Simulation summary

According to HSE06+D3(BJ), interstitial oxygen near the interface between amorphous HfO2 and monolayer WS2 (3.7 Å into the amorphous HfO2 from interface 2, bonded to 2 Hf at charge 0, bonded to 4 Hf at charge -2) (remark: one site in one model; includes a wider rearrangement of the stack; the defect moves or rebonds away from this site; its depth differs with its charge; this method missed its lab check) has a (0/-2) charge transition level above the VBM of monolayer WS2 of 0.78 eV, a depth of the (0/-2) trap level below the conduction band edge of monolayer WS2 of 1.29 eV, a trap energy ET − EV for the 0/-2 transition, with respect to the a-HfO2 valence band of 2.08 eV and a conduction band minimum of amorphous HfO2 minus the (0/-2) charge transition level of 3.47 eV.